{"formula": "NpBeP", "sg": "P63/mmc", "xc": "r²SCAN", "CIELAB lightness L*": 74, "CIELAB a*": 3, "b*": 12, "C* (CIELAB color)": 12}
{"formula": "SrMg2(AsO4)2", "sg": "P-1", "xc": "r²SCAN", "ΔE_hull [meV per atom]": 0.0, "cohesive energy Ec [eV per atom]": 4.92, "ρ [g/cm³]": 4.12}
{"formula": "α-gadolinium molybdate", "xc": "r²SCAN", "electron effective mass along a direction 14° from [100] [m₀]": 1.8, "electron effective mass along b [m₀]": 3.6, "electron effective mass at 14° from c* [m₀]": 6.8}
{"formula": "ordered Ba3Sb0.5AsP0.5", "sg": "P21/c", "xc": "r2SCAN+rVV10", "hole mass along the b-axis [m₀]": 2.0, "hole eff. mass (a direction) [m₀]": 2.2, "out-of-plane hole effective mass (⊥ ab) [m₀]": 7.7}